First-principles data

formula & case & functional & remark & initial-state ΔBE(O 1s) vs. the O mean in the defect-free film [eV] & initial-state ΔBE(O 1s) vs. the same atom without the defect [eV] \\
\hline
amorphous InGaZnO4 & O atom (bonded to 2 In, 1 Ga and 1 Zn; 3.03 Å from the defect) at interstitial H (charge -1; as a hydroxyl; nearest metals Ga at 2.2 Å, Zn at 2.3 Å, Ga at 2.7 Å, Ga at 2.7 Å and In at 3.0 Å) & r2SCAN & not checked against measurements; a learned potential made the glass; metals trap two of the electrons, and in HSE06 such forms are almost never as stable as charge +1; without the cell's charged background, about 0.2 eV higher per unit of positive charge; with the core hole its sign may differ & 0.21 & 0.15 \\